We ran WC on a sulfur-for-iodine substitution in a sheet of LuTlPI (dopant: S, 25%) (remark: doubtful) and found that its WF is 5.3 eV.